DFT results

At the DFT-LDA level, Cu2O (Pn-3m) shows a calculated E_g (direct) of 0.738 eV. Measurements on it find a band gap of 2.17 eV (cuprite).
According to HSE06 hybrid DFT, RbIrS₂ (P3̄m1) has a calculated E_g (direct) of 2.534 eV and a hole eff. mass (directional harmonic avg.) of 0.924 m0.
According to MN15-L, Cd₃ZnS₃Te (Pm) ((010) biaxial strain, ε = +1%) has a calculated E_g (direct) of 1.132 eV.
At the HSE06 hybrid DFT level, antiperovskite Mg₃NP shows a calculated E_g (direct) of 2.499 eV.
According to HSE06 hybrid DFT, RbNbTe₂ (P6̄m2) has a calculated E_g (direct) of 0.881 eV.
At the GW (G0W0@r2SCAN) level, LiLa₂NbO₆ (R3) shows a calculated E_g (direct) of 5.639 eV.
At the HSE06 hybrid DFT level, MgCdZn2O4 (P-42m) shows a calculated E_g (direct) of 2.416 eV.
At the HSE06 hybrid DFT level, TiSi₃C₄ (P3m1) (+2.4% uniaxial deformation along [11̄00]) shows a calculated E_g (direct) of 2.230 eV.
At the HSE06 hybrid DFT level, B5N3PAs (Imm2) (+1.5% biaxial strain in the (100) plane) shows a calculated E_g (direct) of 1.327 eV.
At the revPBE0 level, In3AlSb4 (Pm) shows a calculated E_g (direct) of 1.295 eV.
According to HSE06 hybrid DFT, Sr₂Cu₂CdO₂S₂ (I4/mmm) has a calculated E_g (direct) of 2.195 eV.
According to HSE06 hybrid DFT, scandium(III) sulfide (C2/m) has a calculated E_g (direct) of 2.530 eV. In experiments on Sc2S3 (Fddd), the band gap is 2.8 eV.